Relaxed structures from a DFT study of the reaction O-H* + Y(MeCp)3 → O-Y(MeCp)2* + MeCpH (first ligand exchange) on hydroxylated bixbyite Y2O3(111), with 3.1 bridging OH per nm²

They can include metastable forms and reference structures, such as a clean host or a free molecule. Learned potentials proposed many of the starting structures, and made any amorphous part.

A slab (C18H33O78Y49), relaxed in r2SCAN+rVV10 with the first 49 atoms held:
178
Lattice="14.9658 0 0 -7.4829 12.9608 0 0 0 30" pbc="T T F"
H -1.825 3.313 6.002
H 5.525 9.718 6.001
H -3.696 12.884 6
H 0.259 6.599 6.153
H -1.896 9.438 6.152
H 1.63 9.884 6.155
O -1.912 3.443 6.949
O 5.454 9.577 6.948
O -3.539 12.894 6.947
O 0.044 6.606 7.089
O -1.782 9.615 7.089
O 1.737 9.692 7.09
O 3.625 6.319 7.573
O -3.821 6.657 7.573
O 0.195 12.936 7.573
O 10.947 0.073 7.771
O 9.253 3.141 7.771
O 2.074 3.438 7.77
O 5.58 3.372 7.772
O 7.615 6.438 7.772
O 9.425 9.44 7.77
Y -1.958 5.545 8.085
Y 3.656 8.487 8.086
Y -1.699 11.879 8.085
Y 3.739 2.058 8.239
Y 7.326 2.067 8.162
Y 11.31 2.204 8.24
Y 9.509 5.306 8.162
Y 5.612 5.577 8.162
Y 7.398 8.688 8.24
Y 1.765 5.472 8.427
Y -0.001 8.637 8.361
Y -3.624 8.691 8.426
Y 1.857 11.748 8.427
Y 0.221 2.395 8.503
Y -5.519 11.567 8.505
Y 5.295 11.95 8.504
O 1.839 0.818 8.775
O 13.335 1.179 8.775
O 7.274 10.954 8.776
O 5.481 0.798 9.087
O 11.531 4.343 9.086
O -0.263 4.528 9.118
O 5.435 7.81 9.087
O 3.69 10.464 9.118
O -3.429 10.92 9.118
O -1.657 7.545 9.301
O 1.773 7.75 9.302
O -0.12 10.617 9.302
O 7.565 2.316 10.307
O 5.692 5.241 10.309
O 9.16 5.391 10.303
O 11.027 1.924 10.472
O 3.638 2.438 10.482
O 7.775 8.579 10.474
O 2.036 5.16 10.647
O -4.045 8.611 10.647
O 2.005 12.157 10.636
O 0.229 2.152 10.735
O -5.731 11.677 10.74
O 5.512 12.08 10.734
Y 2.1 0.945 11.115
Y 13.095 1.344 11.111
Y 7.254 10.658 11.109
Y 5.613 1.337 11.193
Y 10.986 4.181 11.18
Y 5.826 7.42 11.19
Y -0.003 4.33 11.329
Y -3.744 10.781 11.337
Y 3.744 10.801 11.329
Y 7.473 4.316 11.36
Y 9.131 1.222 11.481
Y 3.963 4.441 11.492
Y 1.867 7.297 11.542
Y 9.334 7.291 11.482
Y -2.121 7.681 11.537
Y 0.257 10.953 11.511
O -0.239 6.495 11.937
O 1.991 9.521 11.909
O -1.724 9.924 11.881
O 4.023 0.001 12.023
O 12.927 3.469 12.008
O 5.495 9.46 12.013
O 7.196 0.072 12.178
O 11.297 6.174 12.159
O 3.934 6.701 12.19
O 5.777 3.227 12.393
O 9.267 3.389 12.386
O 7.377 6.333 12.392
O 13.183 0.864 13.347
O 1.643 1.112 13.344
O 7.639 10.96 13.349
O 0.271 4.134 13.536
O 3.783 11.133 13.539
O 9.548 0.835 13.577
O 3.429 4.286 13.592
O 9.468 7.846 13.578
O -3.992 10.597 13.603
O 1.631 7.478 13.847
O -1.948 7.831 13.829
O 0.245 10.69 13.809
Y -1.852 10.064 14.088
Y -1.756 3.148 14.214
Y -0.203 6.243 14.184
Y 2.187 9.656 14.161
Y 5.624 9.856 14.222
Y -3.863 12.899 14.234
Y -7.477 12.959 14.284
Y 3.636 6.428 14.429
Y 11.199 6.512 14.395
Y 0.11 12.932 14.422
Y 9.352 3.042 14.536
Y 5.444 3.329 14.545
Y 7.615 6.568 14.543
Y 11.323 0.147 14.583
Y 1.946 3.083 14.582
Y 9.151 9.727 14.567
O 7.348 2.197 14.915
O -2.065 5.192 14.865
O 9.355 5.248 14.905
O 5.694 5.498 14.926
O 4.022 8.564 14.863
O -1.921 12.164 14.867
O 3.811 1.964 15.086
O 11.355 2.32 15.09
O 7.284 8.673 15.118
O -5.711 12.004 15.516
O -0.053 2.029 15.553
O 5.755 11.897 15.558
O 1.844 5.229 15.677
H -1.453 8.217 15.682
O 2.021 12.007 15.697
O -4.296 8.193 16.12
H 9.887 7.72 16.438
H -0.264 2.018 16.491
H 5.876 11.708 16.493
H -5.579 12.104 16.466
H 1.711 5.427 16.609
H 1.929 11.83 16.637
C -1.144 8.35 16.713
H -3.619 11.362 17.02
H 10.571 5.293 17.105
H -1.175 10.554 17.099
H -0.984 6.211 17.297
H 8.122 7.586 17.443
H 8.907 10.135 17.398
C -1.027 9.543 17.46
H 7.858 5.842 17.598
C -0.912 7.253 17.579
C -4.021 10.945 17.935
C 10.633 5.775 18.073
C 8.206 6.732 18.131
C -5.273 10.299 18.125
Y -3.359 8.347 18.294
C 9.581 6.508 18.691
H -2.323 5.194 18.785
C -0.744 9.17 18.793
H 7.487 6.931 18.928
C -0.653 7.76 18.871
C -3.251 5.711 18.966
C -3.347 10.921 19.172
H -2.378 11.354 19.366
C -5.347 9.88 19.463
H -0.576 9.844 19.622
H 8.78 9.37 19.911
C 10.041 6.89 19.968
H -0.66 5.983 20.091
C -3.598 6.428 20.134
H 0.863 6.864 20.09
C -0.224 6.983 20.073
C -4.145 10.24 20.119
H 9.465 7.421 20.71
H -2.995 6.537 21.024
H -0.506 7.489 20.999
C -3.828 10.049 21.569
H -2.756 9.93 21.735
H -4.327 9.167 21.976
H -4.153 10.908 22.163

A slab (C18H33O78Y49), relaxed in r2SCAN+rVV10 with the first 49 atoms held:
178
Lattice="14.9658 0 0 -7.4829 12.9608 0 0 0 30" pbc="T T F"
H -1.825 3.313 6.002
H 5.525 9.718 6.001
H -3.696 12.884 6
H 0.259 6.599 6.153
H -1.896 9.438 6.152
H 1.63 9.884 6.155
O -1.912 3.443 6.949
O 5.454 9.577 6.948
O -3.539 12.894 6.947
O 0.044 6.606 7.089
O -1.782 9.615 7.089
O 1.737 9.692 7.09
O 3.625 6.319 7.573
O -3.821 6.657 7.573
O 0.195 12.936 7.573
O 10.947 0.073 7.771
O 9.253 3.141 7.771
O 2.074 3.438 7.77
O 5.58 3.372 7.772
O 7.615 6.438 7.772
O 9.425 9.44 7.77
Y -1.958 5.545 8.085
Y 3.656 8.487 8.086
Y -1.699 11.879 8.085
Y 3.739 2.058 8.239
Y 7.326 2.067 8.162
Y 11.31 2.204 8.24
Y 9.509 5.306 8.162
Y 5.612 5.577 8.162
Y 7.398 8.688 8.24
Y 1.765 5.472 8.427
Y -0.001 8.637 8.361
Y -3.624 8.691 8.426
Y 1.857 11.748 8.427
Y 0.221 2.395 8.503
Y -5.519 11.567 8.505
Y 5.295 11.95 8.504
O 1.839 0.818 8.775
O 13.335 1.179 8.775
O 7.274 10.954 8.776
O 5.481 0.798 9.087
O 11.531 4.343 9.086
O -0.263 4.528 9.118
O 5.435 7.81 9.087
O 3.69 10.464 9.118
O -3.429 10.92 9.118
O -1.657 7.545 9.301
O 1.773 7.75 9.302
O -0.12 10.617 9.302
O 7.572 2.325 10.308
O 5.712 5.247 10.317
O 9.17 5.417 10.318
O 11.022 1.912 10.469
O 3.642 2.455 10.473
O 7.792 8.578 10.488
O 1.992 12.141 10.642
O 0.225 2.156 10.73
O 2.039 5.161 10.65
O -4.045 8.599 10.652
O -5.737 11.689 10.728
O 5.508 12.075 10.732
Y 2.098 0.955 11.1
Y 13.097 1.335 11.102
Y 7.259 10.664 11.11
Y 5.619 1.351 11.185
Y 10.981 4.153 11.168
Y 5.843 7.422 11.193
Y -0.003 4.335 11.332
Y -3.736 10.795 11.314
Y 3.734 10.79 11.326
Y 7.487 4.324 11.375
Y 9.12 1.2 11.484
Y 3.971 4.449 11.494
Y 1.872 7.297 11.548
Y 9.348 7.305 11.529
Y -2.105 7.688 11.543
Y 0.225 10.926 11.538
O -0.235 6.499 11.945
O 1.975 9.521 11.921
O -1.751 9.891 11.897
O 4.021 0.034 11.98
O 12.924 3.456 12.002
O 5.504 9.459 12.008
O 11.309 6.147 12.149
O 7.183 0.057 12.179
O 3.948 6.704 12.19
O 5.787 3.237 12.399
O 9.271 3.366 12.386
O 7.412 6.36 12.424
O 13.193 0.841 13.338
O 1.635 1.117 13.339
O 7.652 10.968 13.357
O 0.277 4.124 13.531
O -4.085 10.681 13.492
O 3.785 11.118 13.528
O 9.528 0.802 13.584
O 3.438 4.291 13.595
O 9.588 7.841 13.705
O 1.646 7.465 13.846
O -1.955 7.78 13.886
O 0.188 10.642 13.851
Y -1.739 3.103 14.198
Y -0.186 6.243 14.21
Y 2.178 9.658 14.179
Y 5.633 9.845 14.216
Y -1.989 10.024 14.154
Y -3.884 12.931 14.17
Y 11.234 6.385 14.314
Y -7.476 12.954 14.286
Y 3.645 6.434 14.433
Y 0.073 12.886 14.423
Y 9.344 2.995 14.538
Y 11.319 0.117 14.571
Y 1.949 3.097 14.586
Y 5.45 3.328 14.552
Y 7.641 6.566 14.583
Y 9.186 9.777 14.593
O -1.979 12.168 14.815
O 7.333 2.162 14.928
O -2.054 5.121 14.854
O 9.368 5.196 14.866
O 5.715 5.499 14.927
O 4.026 8.566 14.868
O 3.807 1.971 15.091
O 11.36 2.286 15.078
O 7.309 8.682 15.092
O -0.039 2.012 15.562
O 5.757 11.89 15.557
O -5.69 12.006 15.569
O 1.849 5.229 15.676
O 2.054 11.92 15.676
H -0.304 9.112 15.772
O -3.561 9.654 16.033
H -3.588 10.61 16.195
H -1.605 6.718 16.296
H -0.267 2.033 16.495
H 9.888 6.918 16.539
H 5.852 11.687 16.492
H -5.592 12.198 16.506
H 1.679 5.444 16.599
H 1.956 11.79 16.622
C -0.454 8.625 16.729
H -0.356 11.685 16.948
C -1.053 7.357 16.975
H -3.541 12.415 17.306
H 6.549 0.336 17.38
C 10.135 7.236 17.545
C -0.674 12.316 17.786
H 8.779 8.979 17.858
C 0.075 9.094 17.948
Y -2.83 9.054 18.135
H 0.605 10.022 18.097
H 11.575 5.678 18.18
C -3.198 11.853 18.168
C -0.892 7.08 18.349
C 9.522 8.298 18.251
C 10.991 6.552 18.427
C -1.835 11.719 18.518
H 0.182 12.441 18.454
H -1.227 6.185 18.851
C -0.207 8.153 18.96
H -5.071 11.217 19.198
C -3.991 11.26 19.172
C 10.002 8.255 19.572
C -4.033 7.193 19.69
C -1.793 11.024 19.745
C -3.116 10.737 20.153
H -0.897 10.79 20.302
C 0.224 8.232 20.391
H 9.705 8.913 20.375
H 0.812 9.132 20.573
H 0.845 7.374 20.661
H -2.426 6.242 20.773
C -3.376 6.745 20.958
H -0.623 8.244 21.083
H -3.402 10.252 21.075
H 10.953 6.041 21.502
H -3.184 7.585 21.629

A slab (C18H33O78Y49), relaxed in r2SCAN+rVV10 with the first 49 atoms held:
178
Lattice="14.9658 0 0 -7.4829 12.9608 0 0 0 30" pbc="T T F"
H -1.825 3.313 6.002
H 5.525 9.718 6.001
H -3.696 12.884 6
H 0.259 6.599 6.153
H -1.896 9.438 6.152
H 1.63 9.884 6.155
O -1.912 3.443 6.949
O 5.454 9.577 6.948
O -3.539 12.894 6.947
O 0.044 6.606 7.089
O -1.782 9.615 7.089
O 1.737 9.692 7.09
O 3.625 6.319 7.573
O -3.821 6.657 7.573
O 0.195 12.936 7.573
O 10.947 0.073 7.771
O 9.253 3.141 7.771
O 2.074 3.438 7.77
O 5.58 3.372 7.772
O 7.615 6.438 7.772
O 9.425 9.44 7.77
Y -1.958 5.545 8.085
Y 3.656 8.487 8.086
Y -1.699 11.879 8.085
Y 3.739 2.058 8.239
Y 7.326 2.067 8.162
Y 11.31 2.204 8.24
Y 9.509 5.306 8.162
Y 5.612 5.577 8.162
Y 7.398 8.688 8.24
Y 1.765 5.472 8.427
Y -0.001 8.637 8.361
Y -3.624 8.691 8.426
Y 1.857 11.748 8.427
Y 0.221 2.395 8.503
Y -5.519 11.567 8.505
Y 5.295 11.95 8.504
O 1.839 0.818 8.775
O 13.335 1.179 8.775
O 7.274 10.954 8.776
O 5.481 0.798 9.087
O 11.531 4.343 9.086
O -0.263 4.528 9.118
O 5.435 7.81 9.087
O 3.69 10.464 9.118
O -3.429 10.92 9.118
O -1.657 7.545 9.301
O 1.773 7.75 9.302
O -0.12 10.617 9.302
O 7.567 2.315 10.307
O 5.692 5.24 10.308
O 9.161 5.39 10.303
O 11.026 1.925 10.473
O 3.638 2.437 10.482
O 7.776 8.58 10.473
O 2.036 5.159 10.647
O -4.044 8.61 10.647
O 2.005 12.157 10.637
O 0.229 2.151 10.736
O -5.732 11.678 10.74
O 5.512 12.08 10.734
Y 2.1 0.945 11.116
Y 13.095 1.343 11.111
Y 7.253 10.658 11.109
Y 5.613 1.337 11.193
Y 10.986 4.181 11.181
Y 5.825 7.419 11.188
Y -0.003 4.33 11.33
Y -3.744 10.781 11.336
Y 3.744 10.801 11.329
Y 7.473 4.314 11.358
Y 9.131 1.222 11.485
Y 3.963 4.44 11.492
Y 1.867 7.297 11.541
Y 9.334 7.292 11.479
Y -2.119 7.678 11.537
Y 0.256 10.951 11.513
O -0.238 6.493 11.937
O 1.99 9.522 11.908
O -1.726 9.921 11.88
O 4.023 0.003 12.024
O 12.927 3.469 12.006
O 5.496 9.459 12.014
O 7.196 0.071 12.179
O 11.296 6.174 12.163
O 3.935 6.699 12.189
O 5.777 3.227 12.393
O 9.268 3.393 12.393
O 7.378 6.333 12.384
O 13.182 0.864 13.348
O 1.643 1.106 13.348
O 7.637 10.96 13.35
O 0.27 4.128 13.536
O 3.784 11.132 13.54
O 9.548 0.835 13.581
O 3.427 4.284 13.592
O 9.466 7.843 13.578
O -3.998 10.604 13.596
O 1.635 7.476 13.842
O -1.949 7.835 13.827
O 0.24 10.683 13.812
Y -1.862 10.054 14.087
Y -1.758 3.149 14.211
Y -0.192 6.237 14.191
Y 2.187 9.654 14.161
Y 5.625 9.853 14.224
Y -3.864 12.898 14.233
Y -7.48 12.957 14.287
Y 3.635 6.427 14.428
Y 11.194 6.523 14.395
Y 0.107 12.93 14.421
Y 9.353 3.049 14.546
Y 5.444 3.327 14.546
Y 7.614 6.569 14.531
Y 11.322 0.146 14.584
Y 1.946 3.081 14.583
Y 9.153 9.726 14.569
O 7.348 2.197 14.914
O -2.071 5.192 14.86
O 9.356 5.259 14.917
O 5.695 5.498 14.916
O 4.021 8.563 14.864
O -1.922 12.159 14.864
O 3.811 1.962 15.085
O 11.355 2.32 15.095
O 7.287 8.667 15.121
O -5.726 11.988 15.534
O -0.055 2.029 15.556
O 5.753 11.895 15.562
O 1.84 5.23 15.671
H -1.467 7.738 15.727
O 2.018 11.999 15.698
O -4.211 8.321 16.083
H -0.267 2.019 16.493
H 10.004 7.858 16.488
H 5.885 11.701 16.494
H -5.573 12.103 16.479
H 1.682 5.447 16.595
H 1.938 11.822 16.639
C -1.05 7.934 16.707
H -0.896 10.186 16.726
H -3.633 11.257 16.748
C -0.817 9.23 17.236
H 11.492 5.189 17.427
H 9.089 6.363 17.421
H -1.001 5.927 17.652
C -0.85 6.994 17.742
C -3.801 10.982 17.78
H 9.075 10.149 17.851
C 11.075 5.785 18.228
C 9.817 6.433 18.22
Y -3.202 8.412 18.267
C -4.963 10.395 18.353
C -0.499 9.075 18.601
H -1.854 11.534 18.665
C -2.838 11.109 18.792
C -0.506 7.696 18.917
H -0.249 9.868 19.291
C -3.305 6.03 19.489
C 9.642 7.082 19.455
C -4.689 10.165 19.717
H -2.361 5.64 19.837
H 8.773 7.651 19.752
C -3.364 10.581 19.994
H -0.211 6.021 20.23
C -0.098 7.105 20.23
C 10.787 6.842 20.253
H 0.952 7.322 20.444
H -5.372 9.749 20.441
H -0.681 7.501 21.065
H -1.706 10.122 21.306
C -2.692 10.594 21.332
C -4.007 7.209 21.693
H -2.544 11.618 21.684
H -2.969 7.447 21.939
H -4.62 8.069 21.965
H -3.289 10.073 22.08
H 10.659 6.381 22.342

A slab (C18H33O78Y49), relaxed in r2SCAN+rVV10 with the first 49 atoms held:
178
Lattice="14.9658 0 0 -7.4829 12.9608 0 0 0 30" pbc="T T F"
H -1.825 3.313 6.002
H 5.525 9.718 6.001
H -3.696 12.884 6
H 0.259 6.599 6.153
H -1.896 9.438 6.152
H 1.63 9.884 6.155
O -1.912 3.443 6.949
O 5.454 9.578 6.948
O -3.539 12.894 6.947
O 0.044 6.606 7.089
O -1.782 9.615 7.089
O 1.737 9.692 7.09
O 3.625 6.319 7.573
O -3.821 6.657 7.573
O 0.195 12.936 7.573
O 10.947 0.073 7.771
O 9.253 3.142 7.771
O 2.074 3.438 7.77
O 5.58 3.372 7.772
O 7.615 6.438 7.772
O 9.425 9.44 7.77
Y -1.958 5.546 8.085
Y 3.656 8.487 8.086
Y -1.699 11.879 8.085
Y 3.739 2.058 8.239
Y 7.326 2.067 8.162
Y 11.31 2.204 8.24
Y 9.509 5.306 8.162
Y 5.612 5.577 8.162
Y 7.398 8.688 8.24
Y 1.765 5.472 8.426
Y -0.001 8.637 8.362
Y -3.624 8.691 8.426
Y 1.857 11.748 8.427
Y 0.221 2.395 8.503
Y -5.519 11.567 8.505
Y 5.295 11.95 8.504
O 1.839 0.818 8.775
O 13.334 1.179 8.775
O 7.274 10.954 8.776
O 5.481 0.798 9.087
O 11.531 4.343 9.086
O -0.264 4.528 9.118
O 5.435 7.81 9.087
O 3.69 10.464 9.118
O -3.429 10.92 9.118
O -1.657 7.545 9.301
O 1.773 7.75 9.302
O -0.12 10.617 9.302
O 7.567 2.316 10.307
O 5.694 5.24 10.308
O 9.162 5.391 10.303
O 11.027 1.925 10.474
O 3.638 2.437 10.481
O 7.777 8.58 10.474
O 2.037 5.158 10.646
O -4.044 8.61 10.647
O 2.005 12.157 10.638
O 0.229 2.151 10.736
O -5.732 11.678 10.741
O 5.512 12.08 10.734
Y 2.099 0.945 11.117
Y 13.095 1.343 11.112
Y 7.253 10.659 11.11
Y 5.613 1.337 11.192
Y 10.986 4.181 11.181
Y 5.827 7.419 11.188
Y -0.002 4.33 11.329
Y -3.745 10.782 11.335
Y 3.743 10.799 11.33
Y 7.474 4.315 11.358
Y 9.131 1.222 11.484
Y 3.964 4.441 11.491
Y 1.868 7.297 11.541
Y 9.335 7.292 11.481
Y -2.118 7.678 11.536
Y 0.256 10.951 11.513
O -0.236 6.493 11.936
O 1.989 9.522 11.909
O -1.727 9.922 11.88
O 4.022 0.004 12.023
O 12.927 3.469 12.007
O 5.497 9.459 12.015
O 7.196 0.072 12.178
O 11.296 6.174 12.164
O 3.937 6.699 12.188
O 5.778 3.227 12.393
O 9.268 3.393 12.393
O 7.381 6.334 12.386
O 13.184 0.862 13.349
O 1.642 1.104 13.35
O 7.637 10.962 13.353
O 0.272 4.127 13.536
O 3.782 11.13 13.539
O 9.546 0.836 13.581
O 3.428 4.283 13.591
O 9.47 7.843 13.583
O -4 10.606 13.593
O 1.638 7.474 13.841
O -1.949 7.835 13.822
O 0.237 10.683 13.81
Y -1.865 10.054 14.085
Y -1.757 3.15 14.212
Y -0.19 6.237 14.188
Y 2.184 9.654 14.166
Y 5.624 9.853 14.224
Y -3.865 12.898 14.231
Y -7.48 12.956 14.292
Y 3.637 6.427 14.427
Y -3.768 6.525 14.395
Y 0.106 12.93 14.419
Y 9.354 3.05 14.546
Y 5.445 3.328 14.545
Y 7.616 6.569 14.533
Y 11.322 0.146 14.581
Y 1.947 3.081 14.584
Y 9.156 9.728 14.57
O 7.349 2.198 14.914
O -2.068 5.194 14.862
O 9.359 5.26 14.921
O 5.697 5.498 14.916
O 4.022 8.563 14.865
O -1.922 12.16 14.86
O 3.811 1.962 15.085
O 11.356 2.32 15.094
O 7.288 8.668 15.12
O -5.721 11.984 15.54
O -0.054 2.029 15.558
O 5.745 11.896 15.561
O 1.847 5.228 15.671
H -1.422 7.775 15.696
O 2.018 11.992 15.696
O -4.176 8.345 16.079
H -0.268 2.026 16.495
H 10.048 7.887 16.506
H 5.851 11.703 16.496
H -5.562 12.104 16.484
H 1.687 5.448 16.594
H 1.937 11.815 16.637
C -0.987 7.967 16.669
H -0.817 10.217 16.689
H -3.578 11.283 16.744
C -0.739 9.26 17.198
H 11.556 5.208 17.413
H 9.153 6.381 17.428
H -0.94 5.957 17.613
C -0.781 7.023 17.701
C -3.724 11.007 17.779
H -5.809 10.169 17.891
C 11.147 5.806 18.218
C 9.889 6.454 18.22
Y -3.121 8.434 18.252
C -4.873 10.417 18.375
C -0.403 9.1 18.557
H -1.762 11.564 18.626
C -2.742 11.135 18.772
C -0.416 7.721 18.873
H -0.138 9.89 19.244
C -3.222 6.051 19.473
C 9.725 7.106 19.455
C -4.571 10.186 19.733
H -2.276 5.662 19.813
H 8.86 7.676 19.759
C -3.242 10.606 19.983
H -0.144 6.048 20.196
C 10.877 6.865 20.244
C 0.005 7.128 20.18
H 1.067 7.312 20.365
H -5.239 9.768 20.47
H -0.543 7.553 21.025
H -1.511 10.3 21.239
C -2.549 10.635 21.309
C -3.906 7.227 21.684
H -2.529 11.65 21.717
H -2.863 7.441 21.927
H -4.5 8.099 21.958
H -3.055 10.002 22.038
H 10.742 6.404 22.332

A slab (C12H25O78Y49), relaxed in r2SCAN+rVV10 with the first 49 atoms held:
164
Lattice="14.9658 0 0 -7.4829 12.9608 0 0 0 30" pbc="T T F"
H -1.825 3.313 6.002
H 5.525 9.718 6.001
H -3.696 12.884 6
H 0.259 6.599 6.153
H -1.896 9.438 6.152
H 1.63 9.884 6.155
O -1.912 3.443 6.949
O 5.454 9.577 6.948
O -3.539 12.894 6.947
O 0.044 6.606 7.089
O -1.782 9.615 7.089
O 1.737 9.692 7.09
O 3.625 6.319 7.573
O -3.821 6.657 7.573
O 0.195 12.936 7.573
O 10.947 0.073 7.771
O 9.253 3.141 7.771
O 2.074 3.438 7.77
O 5.58 3.372 7.772
O 7.615 6.438 7.772
O 9.425 9.44 7.77
Y -1.958 5.545 8.085
Y 3.656 8.487 8.086
Y -1.699 11.879 8.085
Y 3.739 2.058 8.239
Y 7.326 2.067 8.162
Y 11.31 2.204 8.24
Y 9.509 5.306 8.162
Y 5.612 5.577 8.162
Y 7.398 8.688 8.24
Y 1.765 5.472 8.427
Y -0.001 8.637 8.361
Y -3.624 8.691 8.426
Y 1.857 11.748 8.427
Y 0.221 2.395 8.503
Y -5.519 11.567 8.505
Y 5.295 11.95 8.504
O 1.839 0.818 8.775
O 13.335 1.179 8.775
O 7.274 10.954 8.776
O 5.481 0.798 9.087
O 11.531 4.343 9.086
O -0.263 4.528 9.118
O 5.435 7.81 9.087
O 3.69 10.464 9.118
O -3.429 10.92 9.118
O -1.657 7.545 9.301
O 1.773 7.75 9.302
O -0.12 10.617 9.302
O 7.56 2.316 10.312
O 5.677 5.239 10.317
O 9.165 5.393 10.305
O 11.02 1.919 10.476
O 3.635 2.457 10.493
O 7.788 8.592 10.475
O -4.032 8.605 10.635
O 1.988 12.135 10.65
O 0.23 2.147 10.728
O 2.052 5.164 10.652
O -5.732 11.679 10.728
O 5.498 12.073 10.732
Y 2.094 0.936 11.105
Y 13.094 1.336 11.114
Y 7.257 10.683 11.127
Y 5.608 1.349 11.19
Y 10.994 4.181 11.193
Y 5.871 7.438 11.17
Y -0.011 4.322 11.316
Y -3.734 10.784 11.314
Y 3.733 10.787 11.325
Y 7.476 4.321 11.358
Y 9.123 1.208 11.487
Y 3.958 4.444 11.528
Y 1.862 7.283 11.542
Y 9.355 7.296 11.478
Y -2.096 7.684 11.534
Y 0.224 10.928 11.546
O -0.212 6.499 11.918
O 1.972 9.492 11.946
O -1.748 9.898 11.91
O 4.026 0.011 11.98
O 12.936 3.456 11.99
O 5.505 9.463 12.016
O 7.173 0.055 12.186
O 11.316 6.194 12.168
O 3.971 6.738 12.157
O 5.757 3.251 12.405
O 9.261 3.388 12.384
O 7.396 6.335 12.389
O 1.642 1.088 13.335
O 13.178 0.851 13.351
O 7.617 11.028 13.37
O 0.293 4.12 13.489
O -4.042 10.649 13.511
O 3.762 11.142 13.52
O 9.511 0.819 13.583
O 9.483 7.853 13.573
O 3.388 4.4 13.702
O -1.827 7.797 13.856
O 0.195 10.636 13.859
O 1.694 7.377 13.974
Y -1.734 3.105 14.218
Y -0.23 6.202 14.169
Y 2.185 9.674 14.181
Y 5.661 9.92 14.215
Y -1.98 10.002 14.156
Y -3.86 12.883 14.179
Y 3.825 6.547 14.317
Y -0.008 0.073 14.389
Y -3.737 6.584 14.404
Y 0.072 12.901 14.424
Y 1.896 3.011 14.539
Y 9.346 3.056 14.534
Y 7.686 6.596 14.539
Y 11.306 0.148 14.565
Y 5.461 3.342 14.555
Y 9.178 9.754 14.562
O -2.099 5.173 14.779
O 7.338 2.191 14.92
O 9.411 5.268 14.914
O 5.759 5.528 14.923
O 4.049 8.639 14.885
O -1.953 12.133 14.87
O 3.841 1.96 14.974
O 11.332 2.311 15.049
O 7.29 8.692 15.08
O -0.067 2.083 15.573
O 5.718 11.92 15.588
O -5.667 11.981 15.559
O -3.888 8.743 15.679
O 2.027 11.937 15.688
O 1.008 4.751 16.137
H 5.785 11.732 16.529
H -5.551 12.136 16.5
H 12.048 4.034 16.605
H -3.75 8.748 16.63
H 1.962 11.821 16.64
H 1.602 5.263 16.695
H 2.768 1.144 16.863
Y 0.098 3.091 17.515
H 3.459 3.613 17.475
C 12.525 3.86 17.554
C 2.392 1.682 17.72
H 12.094 1.718 17.934
H -7.2 12.571 17.945
C 2.77 3 18.043
H -1.605 5.861 18.061
C 12.546 2.643 18.266
C -1.751 4.822 18.329
C 1.526 1.204 18.737
C -6.581 12.804 18.821
H -5.826 12.015 18.9
C 2.138 3.357 19.255
C 13.237 2.86 19.482
C -1.32 4.215 19.533
C 1.395 2.236 19.691
H -7.223 12.723 19.699
H 2.245 4.293 19.784
H 13.401 2.126 20.259
H -0.068 5.76 20.358
H 0.818 2.172 20.601
C -0.667 4.907 20.686
H -0.015 4.239 21.251
H -1.417 5.29 21.384
